Computed values

gallium mononitride (space group No. 225), constrained to the ScN lattice; GGA-PBEsol (remark: doubtful); density of states within about 0.2 eV of the Fermi level 0.104 states/eV per atom